Q: What does DFT-r2SCAN give for the neutral V_S defect (next to 3 Cr and 1 Cu) in Cu2Cr3AsS8 (R-3m) (28-atom supercell, referenced to the pure elements)?
A: The E_form is 2.4 eV.

Q: What does HSE06+D3(BJ) give for the neutral V_Se defect (site 3 of 7) in In2Ga6Se7S (P3m1) (48-atom supercell, referenced to the pure elements) (remark: doubtful: it includes the strain energy of another functional's geometry)?
A: The E_form is 3.5 eV.

Q: What does DFT-PBEsol give for the neutral Mg_Y defect in Mg3Y3IrAgCu (P3) (27-atom supercell, referenced to the pure elements)?
A: The E_form is 0.8 eV.

Task: estimate the DFT-r2SCAN result for the neutral V_Lu defect (next to 6 Se) in ordered LuSe0.75S0.25 (Pm-3m) (32-atom supercell, referenced to the pure elements).
Answer: E_form -0.7 eV